Relaxed structures from a DFT study of Pd on Ge's site at the 90° Shockley partial in Ge (Fd-3m)

They can include metastable forms and reference structures, such as a clean host or a free molecule. Learned potentials proposed many of the starting structures, and made any amorphous part.

The defect in the dipole's cell (Ge575Pd), relaxed in r2SCAN:
576
Lattice="19.6782 -19.7375 0.0104 21.9969 19.7375 -0.0297 0 0 16.0607" pbc="T T T"
Ge 20.503 -16.855 0.013
Ge 22.784 -16.018 0.015
Ge 15.734 -13.567 0.009
Ge 22.694 -13.561 0.014
Ge 18.052 -12.738 0.014
Ge 24.973 -12.696 0.016
Ge 11.008 -10.299 0.012
Ge 18.021 -10.27 0.012
Ge 24.946 -10.254 0.016
Ge 20.343 -9.451 0.014
Ge 27.248 -9.438 -0.001
Ge 20.37 -6.989 0.017
Ge 27.268 -7 0.017
Ge 15.733 -6.158 0.005
Ge 22.693 -6.167 0.018
Ge 8.612 -6.144 0.007
Ge 15.838 -3.688 0.004
Ge 22.809 -3.707 0.006
Ge 3.825 -2.876 0.016
Ge 18.214 -2.879 0.001
Ge 25.144 -2.883 0.004
Ge 18.524 -0.426 0.01
Ge 1.125 0.415 0.027
Ge 35.523 2.814 -0.007
Ge 7.672 2.918 0
Ge 21.153 2.869 -0.001
Ge 14.357 3.022 0.021
Ge 30.619 3.57 0.019
Ge 23.501 3.699 -0.009
Ge 37.825 3.704 -0.011
Ge 16.661 3.765 0.005
Ge 30.65 6.078 0.002
Ge 16.721 6.201 0.01
Ge 23.609 6.161 -0.007
Ge 32.997 6.93 -0.017
Ge 12.166 7.025 -0.004
Ge 19.026 7.006 -0.002
Ge 25.952 6.97 -0.012
Ge 12.166 9.443 0.017
Ge 25.983 9.441 -0.01
Ge 19.046 9.454 0.001
Ge 14.461 10.249 0.033
Ge 21.349 10.282 -0.01
Ge 28.315 10.259 0.003
Ge 21.312 12.739 -0.013
Ge 28.289 12.738 -0.009
Ge 16.722 13.505 -0.011
Ge 23.616 13.566 -0.018
Ge 23.518 16.026 -0.021
Ge 29.585 -6.227 0.09
Ge 29.626 -3.784 0.136
Ge 3.492 -0.412 0.079
Ge 7.948 0.449 0.073
Ge 14.441 12.68 0.072
Ge 31.924 -3.003 0.151
Ge 13.925 0.644 0.277
Ge 32.475 -0.656 0.66
Ge 11.604 0.65 1.308
Ge 34.785 -0.636 1.71
Ge 11.043 3.001 1.849
Ge 12.199 -6.082 1.944
Ge 12.236 -3.576 1.876
Ge 28.801 -0.447 1.93
Ge 24.339 0.403 1.929
Ge 17.045 -16.855 2.015
Ge 19.339 -16.015 2.022
Ge 19.234 -13.558 2.019
Ge 26.123 -13.529 2.008
Ge 14.504 -12.796 2.015
Ge 21.536 -12.732 2.019
Ge 14.502 -10.298 2.01
Ge 21.503 -10.275 2.018
Ge 28.377 -10.254 2.001
Ge 16.841 -9.463 2.022
Ge 30.695 -9.515 2.033
Ge 9.839 -9.438 2.021
Ge 23.805 -9.44 2.023
Ge 16.874 -6.983 2.026
Ge 23.833 -6.989 2.024
Ge 9.845 -6.927 2.01
Ge 19.219 -6.17 2.025
Ge 26.144 -6.174 2.022
Ge 5.03 -3.688 2.031
Ge 19.329 -3.703 2.023
Ge 26.231 -3.721 2.019
Ge 35.226 -3.022 2.001
Ge 21.678 -2.875 2.01
Ge 7.353 -2.826 2.043
Ge 14.682 -2.813 1.99
Ge 21.967 -0.42 1.987
Ge 17.494 0.424 2.04
Ge 39.362 0.417 1.976
Ge 4.263 2.886 2.016
Ge 17.718 2.881 2.018
Ge 24.659 2.856 1.985
Ge 34.171 3.528 1.989
Ge 27.056 3.633 1.962
Ge 20.04 3.705 2.009
Ge 6.507 3.767 1.985
Ge 13.273 3.894 2.007
Ge 27.13 6.12 1.978
Ge 34.16 6.051 1.986
Ge 20.144 6.163 2.006
Ge 13.302 6.298 2.028
Ge 29.491 6.916 2.026
Ge 15.611 7.032 2.021
Ge 22.464 6.994 1.999
Ge 8.715 7.063 1.95
Ge 29.508 9.423 2.007
Ge 15.614 9.458 2.035
Ge 22.497 9.457 2
Ge 17.905 10.279 2.011
Ge 24.818 10.283 1.992
Ge 17.867 12.723 2.01
Ge 24.792 12.75 1.993
Ge 20.152 13.555 1.998
Ge 27.113 13.581 1.998
Ge 20.037 16.005 1.974
Ge 22.318 16.846 1.98
Ge 22.012 19.309 1.996
Ge 30.692 -7.103 2.069
Ge 32.974 -6.289 2.115
Ge 28.532 -2.903 2.083
Ge 15.178 -0.38 2.089
Ge 4.666 0.434 2.087
Ge 31.711 2.758 2.097
Ge 32.968 -3.866 2.157
Ge 7.082 -0.355 2.198
Ge 31.098 0.35 2.392
Ge 11.742 -0.355 3.612
Ge 35.758 0.351 3.812
Ge 11.132 -2.764 3.912
Ge 38.172 -0.439 3.926
Ge 27.658 0.394 3.905
Ge 9.887 3.854 3.87
Ge 9.873 6.277 3.934
Ge 20.512 -16.851 4.029
Ge 22.79 -16.009 4.033
Ge 15.728 -13.584 4.017
Ge 22.69 -13.559 4.028
Ge 18.048 -12.75 4.024
Ge 24.977 -12.727 4.025
Ge 11.008 -10.303 4.024
Ge 18.022 -10.283 4.024
Ge 24.94 -10.284 4.026
Ge 20.344 -9.46 4.025
Ge 27.233 -9.466 4.014
Ge 13.336 -9.428 4.008
Ge 20.378 -6.998 4.026
Ge 27.234 -7.039 4.029
Ge 13.353 -6.922 3.987
Ge 22.697 -6.167 4.028
Ge 8.682 -6.055 4.028
Ge 15.716 -6.129 4.032
Ge 29.58 -3.909 4.015
Ge 36.344 -3.775 4.033
Ge 22.797 -3.709 4.016
Ge 15.794 -3.647 4.038
Ge 8.669 -3.533 4.023
Ge 3.791 -2.888 4.027
Ge 18.191 -2.863 4.035
Ge 25.114 -2.883 4.016
Ge 3.472 -0.423 4.035
Ge 25.347 -0.425 3.977
Ge 1.144 0.424 4.006
Ge 20.874 0.416 4.031
Ge 28.16 2.822 4.016
Ge 35.487 2.823 3.969
Ge 14.293 2.913 3.994
Ge 21.165 2.871 4.011
Ge 7.621 3.017 4.019
Ge 16.608 3.711 4.023
Ge 23.514 3.699 3.994
Ge 37.809 3.684 3.983
Ge 16.699 6.163 4.028
Ge 23.621 6.167 3.999
Ge 32.999 6.924 4.004
Ge 19.009 6.983 4.015
Ge 25.964 6.987 3.981
Ge 12.161 7.067 4.033
Ge 19.035 9.435 4.015
Ge 26 9.465 3.991
Ge 21.339 10.27 4.01
Ge 28.341 10.295 4.005
Ge 21.304 12.728 4.008
Ge 28.337 12.792 4
Ge 16.721 13.521 4.028
Ge 23.606 13.552 4.002
Ge 23.492 16.01 3.992
Ge 18.905 16.848 3.99
Ge 29.545 -6.312 4.055
Ge 18.502 -0.409 4.088
Ge 14.036 0.449 4.071
Ge 30.608 3.575 4.131
Ge 30.645 6.08 4.069
Ge 12.158 9.483 4.051
Ge 14.469 10.241 4.051
Ge 14.452 12.661 4.086
Ge 31.804 -3.005 4.166
Ge 8.049 0.628 4.303
Ge 31.239 -0.651 4.693
Ge 10.36 0.641 5.347
Ge 28.914 -0.628 5.707
Ge 28.478 -3.004 5.941
Ge 34.894 -0.451 5.937
Ge 39.346 0.41 5.935
Ge 10.921 2.983 5.879
Ge 17.017 -16.863 6.027
Ge 19.32 -16.027 6.034
Ge 19.225 -13.566 6.035
Ge 26.123 -13.508 6.047
Ge 14.555 -12.74 6.025
Ge 21.529 -12.74 6.037
Ge 14.53 -10.261 6.014
Ge 21.495 -10.283 6.036
Ge 28.386 -10.255 6.018
Ge 23.798 -9.454 6.032
Ge 9.839 -9.442 6.033
Ge 16.863 -9.445 6.029
Ge 16.896 -6.975 6.027
Ge 23.821 -7.006 6.037
Ge 9.844 -6.936 6.032
Ge 19.24 -6.165 6.033
Ge 26.126 -6.2 6.034
Ge 12.193 -6.089 6.011
Ge 26.185 -3.763 6.023
Ge 5.01 -3.71 6.024
Ge 19.352 -3.704 6.031
Ge 12.223 -3.586 5.988
Ge 21.702 -2.872 6.032
Ge 35.181 -2.919 6.013
Ge 7.314 -2.823 6.019
Ge 21.986 -0.419 6.031
Ge 24.318 0.426 6.006
Ge 4.27 2.901 6.03
Ge 17.707 2.873 6.033
Ge 24.634 2.88 6.013
Ge 20.04 3.696 6.019
Ge 26.998 3.717 5.989
Ge 34.315 3.665 6.014
Ge 6.52 3.795 6.047
Ge 13.229 3.752 6.013
Ge 34.232 6.142 6.007
Ge 13.263 6.201 6.032
Ge 20.145 6.158 6.021
Ge 27.105 6.177 6.001
Ge 15.574 6.989 6.037
Ge 22.469 6.982 6.012
Ge 29.465 6.966 6.041
Ge 8.732 7.05 5.968
Ge 22.499 9.445 6.014
Ge 29.499 9.454 6.022
Ge 17.894 10.247 6.025
Ge 24.822 10.262 6.008
Ge 17.867 12.69 6.023
Ge 24.789 12.731 6.007
Ge 20.146 13.555 6.014
Ge 27.106 13.56 6.008
Ge 20.052 16.013 6.008
Ge 22.333 16.851 6.006
Ge 22.034 19.319 5.978
Ge 30.684 -9.455 6.061
Ge 30.678 -7.034 6.092
Ge 32.979 -6.267 6.094
Ge 32.972 -3.846 6.116
Ge 14.637 -2.814 6.072
Ge 6.802 -0.383 6.131
Ge 4.498 0.433 6.066
Ge 17.324 0.429 6.099
Ge 31.991 2.801 6.119
Ge 15.593 9.427 6.056
Ge 14.897 -0.346 6.208
Ge 32.613 0.387 6.41
Ge 10.228 -0.388 7.624
Ge 27.93 0.409 7.776
Ge 29.619 -3.713 7.946
Ge 10.851 -2.802 7.919
Ge 25.528 -0.424 7.944
Ge 36.036 0.382 7.914
Ge 28.205 2.857 7.944
Ge 9.89 3.846 7.919
Ge 20.505 -16.853 8.044
Ge 22.786 -16.014 8.045
Ge 15.738 -13.562 8.039
Ge 22.697 -13.556 8.044
Ge 18.056 -12.733 8.044
Ge 24.976 -12.687 8.044
Ge 11.01 -10.293 8.042
Ge 18.027 -10.265 8.043
Ge 24.952 -10.244 8.043
Ge 13.347 -9.452 8.023
Ge 20.35 -9.445 8.045
Ge 27.252 -9.421 8.024
Ge 13.38 -6.963 8.002
Ge 20.386 -6.982 8.048
Ge 27.278 -6.98 8.043
Ge 15.735 -6.157 8.036
Ge 22.714 -6.156 8.049
Ge 8.612 -6.144 8.038
Ge 36.308 -3.795 8.009
Ge 8.527 -3.667 8.028
Ge 15.84 -3.688 8.038
Ge 22.835 -3.696 8.044
Ge 3.825 -2.876 8.049
Ge 18.216 -2.879 8.039
Ge 25.179 -2.873 8.048
Ge 18.526 -0.426 8.043
Ge 38.339 -0.434 7.979
Ge 20.861 0.416 8.021
Ge 35.527 2.821 8.023
Ge 7.673 2.922 8.03
Ge 21.155 2.869 8.032
Ge 23.503 3.7 8.027
Ge 37.828 3.709 8.02
Ge 16.663 3.765 8.038
Ge 30.654 6.093 8.033
Ge 16.722 6.202 8.043
Ge 23.611 6.162 8.026
Ge 9.864 6.27 7.978
Ge 33.001 6.94 8.012
Ge 19.028 7.006 8.031
Ge 25.954 6.97 8.026
Ge 12.155 7.064 8.036
Ge 25.983 9.441 8.025
Ge 19.047 9.454 8.035
Ge 21.351 10.281 8.022
Ge 28.316 10.26 8.034
Ge 21.313 12.739 8.021
Ge 28.289 12.739 8.023
Ge 16.714 13.509 8.02
Ge 23.618 13.564 8.016
Ge 23.519 16.025 8.015
Ge 18.883 16.835 8.013
Ge 29.576 -6.156 8.089
Ge 31.934 -2.989 8.146
Ge 3.492 -0.412 8.111
Ge 1.126 0.417 8.058
Ge 7.949 0.452 8.104
Ge 14.359 3.021 8.055
Ge 30.626 3.592 8.051
Ge 12.144 9.496 8.059
Ge 14.455 10.256 8.062
Ge 14.428 12.685 8.094
Ge 13.926 0.643 8.31
Ge 32.478 -0.642 8.684
Ge 11.605 0.651 9.339
Ge 34.781 -0.625 9.74
Ge 12.235 -3.577 9.907
Ge 28.696 -2.799 9.94
Ge 28.798 -0.361 9.89
Ge 11.042 3.003 9.878
Ge 17.047 -16.851 10.047
Ge 19.239 -13.552 10.049
Ge 26.126 -13.518 10.037
Ge 14.507 -12.792 10.045
Ge 21.542 -12.724 10.049
Ge 14.505 -10.295 10.039
Ge 21.514 -10.265 10.049
Ge 28.377 -10.234 10.03
Ge 9.845 -6.927 10.041
Ge 12.199 -6.083 9.974
Ge 26.363 -3.683 10.05
Ge 35.193 -3.015 10.037
Ge 21.699 -2.879 10.047
Ge 14.681 -2.815 10.021
Ge 21.976 -0.423 10.019
Ge 24.349 0.401 9.962
Ge 39.366 0.421 10.009
Ge 4.265 2.891 10.046
Ge 17.721 2.88 10.049
Ge 24.663 2.854 10.02
Ge 34.177 3.536 10.019
Ge 27.062 3.629 10.011
Ge 20.043 3.704 10.041
Ge 6.51 3.775 10.015
Ge 13.271 3.901 10.034
Ge 27.132 6.116 10.023
Ge 34.163 6.057 10.016
Ge 20.147 6.162 10.038
Ge 22.467 6.993 10.033
Ge 8.719 7.077 9.981
Ge 29.508 9.424 10.039
Ge 22.5 9.455 10.033
Ge 17.902 10.281 10.041
Ge 24.821 10.279 10.029
Ge 17.861 12.725 10.04
Ge 24.794 12.746 10.028
Ge 20.149 13.555 10.029
Ge 27.115 13.58 10.03
Ge 20.043 16.006 10.018
Ge 22.323 16.848 10.02
Ge 22.014 19.312 10.029
Ge 19.342 -16.01 10.052
Ge 16.844 -9.461 10.052
Ge 9.84 -9.438 10.052
Ge 23.819 -9.424 10.053
Ge 30.668 -9.423 10.08
Ge 16.88 -6.981 10.056
Ge 23.863 -6.969 10.057
Ge 30.635 -6.971 10.146
Ge 32.958 -6.285 10.136
Ge 19.226 -6.169 10.054
Ge 26.179 -6.137 10.056
Ge 5.031 -3.688 10.062
Ge 19.343 -3.702 10.057
Ge 7.354 -2.825 10.073
Ge 15.18 -0.383 10.12
Ge 4.668 0.438 10.118
Ge 17.495 0.423 10.072
Ge 31.721 2.767 10.127
Ge 13.298 6.308 10.052
Ge 29.492 6.918 10.059
Ge 15.609 7.037 10.051
Ge 15.609 9.465 10.065
Ge 32.919 -3.871 10.172
Ge 7.083 -0.354 10.228
Ge 31.09 0.368 10.405
Ge 11.742 -0.355 11.642
Ge 35.754 0.352 11.842
Ge 11.131 -2.764 11.942
Ge 27.681 0.332 11.941
Ge 9.886 3.857 11.899
Ge 15.728 -13.583 12.048
Ge 13.336 -9.429 12.038
Ge 27.25 -9.444 12.049
Ge 13.353 -6.924 12.017
Pd 29.368 -3.819 11.977
Ge 22.843 -3.711 12.045
Ge 25.181 -2.899 12.04
Ge 25.36 -0.441 12.008
Ge 38.168 -0.436 11.956
Ge 1.148 0.428 12.037
Ge 35.487 2.824 12.001
Ge 14.294 2.911 12.017
Ge 21.168 2.869 12.043
Ge 7.621 3.019 12.049
Ge 23.518 3.695 12.028
Ge 37.81 3.686 12.014
Ge 23.623 6.163 12.033
Ge 9.872 6.281 11.963
Ge 32.998 6.921 12.035
Ge 19.009 6.984 12.044
Ge 25.969 6.975 12.024
Ge 19.036 9.435 12.043
Ge 26.003 9.456 12.029
Ge 21.339 10.27 12.04
Ge 28.341 10.293 12.038
Ge 21.304 12.728 12.036
Ge 28.338 12.791 12.032
Ge 23.606 13.554 12.032
Ge 23.498 16.011 12.026
Ge 18.884 16.849 12.022
Ge 20.515 -16.845 12.059
Ge 22.795 -16.003 12.063
Ge 22.696 -13.55 12.057
Ge 18.049 -12.749 12.054
Ge 24.986 -12.715 12.055
Ge 11.008 -10.305 12.055
Ge 18.024 -10.281 12.054
Ge 24.95 -10.265 12.058
Ge 20.347 -9.458 12.055
Ge 20.384 -6.996 12.054
Ge 27.259 -7.001 12.076
Ge 22.706 -6.166 12.057
Ge 8.682 -6.056 12.059
Ge 15.716 -6.13 12.06
Ge 36.314 -3.774 12.064
Ge 15.794 -3.648 12.067
Ge 8.669 -3.534 12.053
Ge 31.646 -3.07 12.144
Ge 3.796 -2.886 12.059
Ge 18.192 -2.864 12.062
Ge 3.474 -0.421 12.065
Ge 18.506 -0.411 12.118
Ge 14.036 0.448 12.098
Ge 20.88 0.414 12.061
Ge 28.176 2.778 12.06
Ge 16.607 3.712 12.051
Ge 30.645 6.076 12.1
Ge 16.699 6.165 12.055
Ge 12.157 7.08 12.053
Ge 12.148 9.503 12.067
Ge 14.464 10.25 12.081
Ge 14.437 12.672 12.114
Ge 16.71 13.521 12.056
Ge 29.554 -6.18 12.231
Ge 30.61 3.568 12.163
Ge 8.049 0.63 12.332
Ge 31.215 -0.692 12.69
Ge 10.36 0.641 13.375
Ge 28.915 -0.802 13.714
Ge 10.922 2.983 13.907
Ge 14.526 -10.266 14.044
Ge 12.193 -6.091 14.04
Ge 12.223 -3.587 14.016
Ge 21.708 -2.878 14.048
Ge 35.105 -2.93 14.022
Ge 7.316 -2.822 14.049
Ge 34.88 -0.458 13.963
Ge 24.326 0.414 14.035
Ge 39.344 0.41 13.964
Ge 24.638 2.867 14.045
Ge 13.231 3.747 14.033
Ge 20.038 3.697 14.048
Ge 27.013 3.671 14.035
Ge 34.308 3.651 14.046
Ge 27.114 6.145 14.041
Ge 34.226 6.132 14.039
Ge 13.265 6.194 14.045
Ge 20.143 6.159 14.05
Ge 8.73 7.044 13.999
Ge 22.468 6.982 14.041
Ge 22.498 9.445 14.043
Ge 24.821 10.264 14.038
Ge 17.865 12.69 14.047
Ge 24.788 12.732 14.036
Ge 20.144 13.556 14.041
Ge 27.107 13.561 14.038
Ge 20.047 16.014 14.031
Ge 22.33 16.854 14.032
Ge 22.033 19.321 14.006
Ge 17.016 -16.864 14.057
Ge 19.319 -16.029 14.065
Ge 19.222 -13.57 14.065
Ge 26.121 -13.51 14.078
Ge 14.55 -12.747 14.055
Ge 21.527 -12.745 14.067
Ge 21.489 -10.29 14.067
Ge 28.383 -10.262 14.051
Ge 23.792 -9.466 14.065
Ge 30.687 -9.492 14.099
Ge 9.838 -9.446 14.063
Ge 16.86 -9.448 14.058
Ge 16.893 -6.977 14.056
Ge 23.8 -7.024 14.073
Ge 9.844 -6.939 14.063
Ge 32.979 -6.277 14.142
Ge 19.237 -6.168 14.06
Ge 26.099 -6.226 14.074
Ge 32.862 -3.859 14.121
Ge 26.206 -3.8 14.07
Ge 5.014 -3.71 14.055
Ge 19.355 -3.706 14.054
Ge 28.562 -3.221 14.13
Ge 14.636 -2.814 14.1
Ge 21.991 -0.424 14.061
Ge 4.499 0.433 14.097
Ge 17.323 0.429 14.127
Ge 31.983 2.778 14.146
Ge 4.269 2.901 14.06
Ge 17.706 2.873 14.061
Ge 6.519 3.793 14.077
Ge 15.574 6.99 14.064
Ge 29.466 6.958 14.074
Ge 15.593 9.429 14.081
Ge 29.498 9.448 14.054
Ge 17.894 10.248 14.052
Ge 30.693 -7.076 14.158
Ge 6.802 -0.383 14.16
Ge 14.896 -0.345 14.236
Ge 32.594 0.351 14.423
Ge 10.228 -0.388 15.654
Ge 27.951 0.285 15.823
Ge 10.852 -2.802 15.948
Ge 36.028 0.374 15.94
Ge 9.889 3.84 15.949
Ge 13.378 -6.966 16.031
Ge 36.285 -3.8 16.014
Ge 25.521 -0.443 15.982
Ge 38.333 -0.437 16.005
Ge 20.859 0.416 16.046
Ge 28.214 2.775 15.988
Ge 9.865 6.262 16.008
Ge 18.866 16.832 16.024
Ge 13.345 -9.456 16.053
Ge 8.528 -3.667 16.058
